* Ir(111)/HfSe2 monolayer contact: r2SCAN+rVV10 with HSE06 band edges (remark: the sheet didn't stay whole; this method failed a lab check: a barrier's change between two contacts, against spectra) n-SBH 0.552 eV, p-SBH 0.584 eV
* PtTeS/GaGeTe vdW heterojunction: r2SCAN+rVV10 with HSE06 band edges (remark: unreliable, as it has next to no gap) conduction band offset (PtTeS relative to GaGeTe) -1.10 eV
* ZrNCl/Mo0.75W0.25S2 vdW heterojunction: r2SCAN+rVV10 with HSE06 band edges (remark: this method failed a lab check: barrier for holes) valence band offset (Mo0.75W0.25S2 relative to ZrNCl) 1.24 eV
* SiO2(100) [P4_12_12]/Ag2BaSnSe4(001) interface, fit 2: r2SCAN+rVV10 with HSE06 band edges valence band offset (SiO2 relative to Ag2BaSnSe4) -4.48 eV, conduction band offset (SiO2 relative to Ag2BaSnSe4) 2.21 eV
* interface of In0.125Ga0.875As with GaAs, strained to GaAs (110): HSE06+SOC conduction band offset (GaAs relative to In0.125Ga0.875As) 0.121 eV, valence band offset (In0.125Ga0.875As relative to GaAs) 0.0762 eV, calculated Eg(In0.125Ga0.875As) 1.11 eV, calculated Eg(GaAs) 1.30 eV
* TiTaC2 (P4/mmm): r2SCAN+rVV10 r2SCAN+rVV10 work of adhesion to MgO(001) 2.48 J/m²
* HgGa4Sb4Te (R3m): r2SCAN+rVV10 mean atomic volume 29.6 A^3/atom
* GaP(110) on top of PbS(100): r2SCAN+rVV10 W_sep 0.432 J/m², shortest interfacial contact distance 2.33 Å, interface dipole (ID) 0.961 eV
* Pd(111) on YOF(0001) (rhombohedral oxyfluoride structure): r2SCAN+rVV10 (remark: this method failed a lab check: a work of adhesion's change between two substrates) W_sep 0.600 J/m², Wad (capped at 2γ_metal) 0.596 J/m², equilibrium contact angle 133 degrees
* Pt(111)/Na2PtO2(011) interface: r2SCAN+rVV10 with HSE06 band edges (remark: this method failed a lab check: a barrier's change between two metals on one substrate) n-SBH 2.39 eV, p-SBH 0.799 eV
* CaNb2O4(010) on top of Ta3N5(001): r2SCAN+rVV10 W_sep 1.95 J/m², shortest interfacial contact distance 2.12 Å, interface dipole (ID) -0.964 eV
* P-6m2 MoP(10-11) on Fm-3m Cu(111), fit 2: r2SCAN+rVV10 W_sep 3.21 J/m², shortest interfacial contact distance 2.36 Å, Φ(MoP) − Φ(Cu) -0.760 eV